First-principles data

Calculations on Al₂CeGe₂ (112̄0) (space group P3̄m1) (8.5-Å-thick slab) with r²SCAN (remark: doubtful: it includes the strain energy of another functional's geometry) yield a γ_surf of 0.96 J/m². Calculations on the (10-10) surface of Ca5ZnPb3 (space group P63/mcm) (8.1 Å film) with r²SCAN yield a γ_surf of 0.78 J/m². With vdW-DF-cx, we obtain for PtIr₅ (100) (space group Cmmm) (5.8-Å-thick slab) (remark: doubtful: it includes the strain energy of another functional's geometry) a γ_surf of 3.52 J/m². Calculations on CrMo₃C₄ (100) (space group Imm2) (5.7-Å-thick slab) with BLYP (remark: doubtful: it includes the strain energy of another functional's geometry) yield a γ_surf of 2.75 J/m². With r²SCAN, we obtain for the (110) surface of Y3RhPd2InSn2 (space group Amm2) (7.1 Å film) a γ_surf of 1.39 J/m². With r2SCAN+SOC, we obtain for Ag₂Ba (112̄0) (space group P6/mmm) (12.0-Å-thick slab) (remark: doubtful: it includes the strain energy of another functional's geometry) a γ_surf of 0.67 J/m². With GGA-PBEsol, we obtain for the (11-20) surface of Pd2NiAu (space group R-3m) (8.3 Å film) a γ_surf of 1.77 J/m². With r2SCAN+D3(BJ)-ATM, we obtain for Ru₂Mo₄NbTi (112̄0) (space group R3̄m) (4.4-Å-thick slab) (remark: doubtful: it includes the strain energy of another functional's geometry) a γ_surf of 2.68 J/m².